Calculated properties

Q: What does PBEsol give for InAlP2(010) [Cm] (t_film = 6.0 Å)?
A: The surface energy per unit area is 0.80 J m⁻².

Q: What does r2SCAN+rVV10 give for C49 titanium disilicide(001) (t_film = 7.1 Å) (remark: doubtful: it includes the strain energy of another functional's geometry)?
A: The surface energy per unit area is 1.94 J m⁻².

Q: What does LDA give for the (010) surface of ScGe [Cmcm] (15.2 Å film) (remark: doubtful: it includes the strain energy of another functional's geometry)?
A: The surface energy per unit area is 1.20 J m⁻².

Q: What does PBEsol give for the (10-11) surface of hcp Y [P63/mmc] (8.2 Å film)?
A: The surface energy per unit area is 1.09 J m⁻².

Q: What does PBE give for TaNbC2(010) [C2/m] (t_film = 7.9 Å) (remark: doubtful: it includes the strain energy of another functional's geometry)?
A: The surface energy per unit area is 3.26 J m⁻².

Q: What does LDA give for AgPd2AuSn2(10-10) [P-3m1] (t_film = 8.0 Å) (remark: doubtful: it includes the strain energy of another functional's geometry)?
A: The surface energy per unit area is 1.17 J m⁻².

Q: What does r2SCAN+D3(BJ) give for Cs2HF(11-20) [R-3m] (t_film = 4.3 Å) (remark: doubtful: it includes the strain energy of another functional's geometry)?
A: The surface energy per unit area is 0.25 J m⁻².

Q: What does PET-OMAD-S (machine-learned potential) give for the (10-10) surface of C14 TaCo2 [P63/mmc] (8.1 Å film)?
A: The surface energy per unit area is 2.83 J m⁻².

Q: What does optB88-vdW give for WGeSi(100) [I4mm] (t_film = 9.8 Å) (remark: doubtful: it includes the strain energy of another functional's geometry)?
A: The surface energy per unit area is 2.23 J m⁻².

Q: What does MACE-MPA-0 (machine-learned potential) give for Ni2CuAl3(010) [Cmmm] (t_film = 6.1 Å)?
A: The surface energy per unit area is 1.48 J m⁻².

Q: What does LDA give for the (11-20) surface of ScAlN2 [R3m] (9.7 Å film)?
A: The surface energy per unit area is 1.68 J m⁻².

Task: estimate the vdW-DF-cx result for the (001) surface of CdSb [Pbca] (12.7 Å film).
Answer: surface energy per unit area 0.43 J m⁻²

Task: estimate the r2SCAN result for the (100) surface of TaSiAs [P4/nmm] (7.0 Å film).
Answer: surface energy per unit area 2.03 J m⁻²

Q: What does r2SCAN give for hcp elemental silver(0001) (t_film = 7.1 Å)?
A: The surface energy per unit area is 0.88 J m⁻².
When Ag (Fm-3m) is measured, the mean surface energy is 1.14 J/m² (crystal-vapor).

Task: estimate the PBEsol result for MgZnO2(11-20) [R3m] (t_film = 8.1 Å).
Answer: surface energy per unit area 1.24 J m⁻²

Task: estimate the SevenNet-l3i5 (machine-learned potential) result for CdInAlO4(11-20) [R3m] (t_film = 6.6 Å).
Answer: surface energy per unit area 0.77 J m⁻²

Q: What does PBE give for CoNiCu(11-20) [P3m1] (t_film = 6.2 Å) (remark: doubtful: it includes the strain energy of another functional's geometry)?
A: The surface energy per unit area is 2.51 J m⁻².

Q: What does PBE give for rutile titania(100) [P4_2/mnm] (t_film = 6.9 Å) (remark: doubtful: it includes the strain energy of another functional's geometry)?
A: The surface energy per unit area is 0.75 J m⁻².
Measurements on TiO2 (rutile, P42/mnm) find a mean surface energy of 2.2 J/m² (surface enthalpy).

Task: estimate the SevenNet-l3i5 (machine-learned potential) result for the (0001) surface of V2Mn [P-3m1] (7.8 Å film).
Answer: surface energy per unit area 3.05 J m⁻²

Q: What does PBEsol give for the (110) surface of galena (lead sulphide) (t_film = 4.2 Å)?
A: The surface energy per unit area is 0.30 J m⁻².

Q: What does PBE give for Mg2AsI(11-20) [R3m] (t_film = 8.8 Å)?
A: The surface energy per unit area is 0.25 J m⁻².

Task: estimate the r2SCAN+SOC result for PbSiGe2(100) [Pmn2_1] (t_film = 10.5 Å) (remark: doubtful: it includes the strain energy of another functional's geometry).
Answer: surface energy per unit area 0.80 J m⁻²

Task: estimate the MS2 result for CsLi2Cl3(110) [Cmcm] (t_film = 7.3 Å) (remark: doubtful: it includes the strain energy of another functional's geometry).
Answer: surface energy per unit area 0.10 J m⁻²

Task: estimate the PBE result for zircon-type hafnium orthosilicate(110) (t_film = 4.6 Å) (remark: doubtful: it includes the strain energy of another functional's geometry).
Answer: surface energy per unit area 1.17 J m⁻²